crystal & system & theory & remark & result \\
\hline
two-atom system of uncharged Rb and Pb in free space & lowest electronic state found, relative to the separated-atom limit & scalar-relativistic r2SCAN & not checked against measurements; lacks spin-orbit coupling, which matters here & interaction energy (1.1 Å apart) 183.6 eV; interaction energy (1.2 Å apart) 123.7 eV; interaction energy (1.3 Å apart) 84.90 eV; interaction energy (1.4 Å apart) 58.99 eV; interaction energy (1.5 Å apart) 41.32 eV; interaction energy (1.6 Å apart) 29.11 eV \\
two-atom system of uncharged H and Mo in free space & lowest electronic state found, relative to the separated-atom limit & scalar-relativistic Hartree-Fock & not checked against measurements & interaction energy (0.05 Å apart) 8006.4 eV; interaction energy (0.07 Å apart) 5012.8 eV; interaction energy (0.1 Å apart) 2935.9 eV; interaction energy (0.125 Å apart) 2038.1 eV; interaction energy (0.15 Å apart) 1479.7 eV; interaction energy (0.2 Å apart) 863.0 eV \\
two-atom system of uncharged He and Na in free space & lowest electronic state found, relative to the separated-atom limit & scalar-relativistic r2SCAN & not checked against measurements & interaction energy (1.2 Å apart) 4.384 eV; interaction energy (1.3 Å apart) 2.891 eV; interaction energy (1.4 Å apart) 1.938 eV; interaction energy (1.5 Å apart) 1.329 eV; interaction energy (1.6 Å apart) 0.938 eV; interaction energy (1.8 Å apart) 0.518 eV \\
two-atom system of uncharged Tc and Ba in free space & lowest electronic state found, relative to the separated-atom limit & scalar-relativistic r2SCAN & not checked against measurements & interaction energy (0.8 Å apart) 655.1 eV; interaction energy (0.9 Å apart) 415.5 eV; interaction energy (1 Å apart) 266.1 eV \\
two-atom system of uncharged Ti and Cd in free space & lowest electronic state found, relative to the separated-atom limit & scalar-relativistic Hartree-Fock & not checked against measurements & interaction energy (1.3 Å apart) 45.63 eV; interaction energy (1.4 Å apart) 32.44 eV; interaction energy (1.5 Å apart) 23.27 eV; interaction energy (1.6 Å apart) 16.70 eV; interaction energy (1.8 Å apart) 8.906 eV; interaction energy (2 Å apart) 4.964 eV \\
two-atom system of uncharged Cr and As in free space & lowest electronic state found, relative to the separated-atom limit & scalar-relativistic LDA & not checked against measurements & interaction energy (0.25 Å apart) 8406.7 eV; interaction energy (0.3 Å apart) 5467.2 eV; interaction energy (0.35 Å apart) 3768.6 eV; interaction energy (0.4 Å apart) 2597.3 eV; interaction energy (0.45 Å apart) 1798.0 eV; interaction energy (0.5 Å apart) 1280.4 eV \\
two-atom system of uncharged B and Cd in free space & lowest electronic state found, relative to the separated-atom limit & scalar-relativistic MP2 & not checked against measurements & interaction energy (0.9 Å apart) 65.20 eV; interaction energy (1 Å apart) 41.46 eV; interaction energy (1.1 Å apart) 27.02 eV; interaction energy (1.2 Å apart) 17.85 eV; interaction energy (1.3 Å apart) 11.84 eV; interaction energy (1.4 Å apart) 7.848 eV \\
two-atom system of uncharged S and Tl in free space & lowest electronic state found, relative to the separated-atom limit & scalar-relativistic Hartree-Fock & not checked against measurements; lacks spin-orbit coupling, which matters here & interaction energy (1.6 Å apart) 11.16 eV; interaction energy (1.8 Å apart) 3.450 eV; interaction energy (2 Å apart) 0.207 eV; interaction energy (2.2 Å apart) -0.988 eV \\